1. rock-salt KBr in Fm-3m, at 4 GPa: PBEsol+D3(BJ) hole effective mass (harmonic mean over directions) 1.012 m_e
2. Mo$_2$SeS$_3$ in P3m1: rev-vdW-DF2 (remark: doubtful) electron effective mass 0.60 m_e
3. CsGeI$_2$Br in P4/mmm: HSE06@PBE calculated direct gap E$_g$,dir 1.051 eV
4. SnTiBa$_2$O$_6$ in P4/mmm: PBEsol (remark: without LO-TO splitting) highest optical phonon frequency at Γ 674 cm^-1